Within DFT (PBEsol), L12 PtCo3 is found to have a bulk modulus of 236 GPa.
NiIr3 (space group Pm-3m, cubic) was studied in MN15-L, where its mean Fermi velocity ⟨vF⟩ equals 5.071 10⁵ m/s, its spin polarization around the Fermi energy equals -21.81 % and its maximum atom-resolved spin moment equals 1.052 μ_B.
Hf2ZrS2Te2Se2 (space group C2/m) was studied in PET-MAD-S 1.6 (machine-learned potential) (remark: doubtful: it includes the strain energy of another functional's geometry), where its ΔEf equals -1.47 eV per atom.
Within hybrid DFT (HSE06), Sc4NiIr3 (space group I4/mmm, tetragonal) is found to have a calculated VBM–CBM gap of 0.00 eV.